Simulation summary

the tetragonal GaGe2Bi (110) surface (space group I-42d, #122) (film 6.4 angstroms in thickness) was studied in WC, where its work function Φ equals 4.44 eV. Within DFT-PBEsol, the (10-11) surface of W4Ni9 (space group R-3m) (11.8 Å film) is found to have a work function Φ of 4.81 eV. Within r2SCAN+SOC, the (110) surface of Mg4ZnIn5 (space group P4/mmm) (8.9 Å film) is found to have a work function Φ of 4.03 eV. The (10-10) surface of ZrAgAl (space group P-62m) (11.7 Å film) was studied in hybrid DFT (HSE06), where its work function Φ equals 3.63 eV.